CaGeB2O6 [R-3], Li replacing Ca by HSE (remark: further charges may be stable) => (0/-) defect level above the top of the valence band 0.96 eV, (0/-) defect level below the bottom of the conduction band 5.74 eV
Hf2AsTe2 [R-3m] by r2SCAN+rVV10 => density of states at the Fermi energy including spin-orbit interaction 0.30 per eV per atom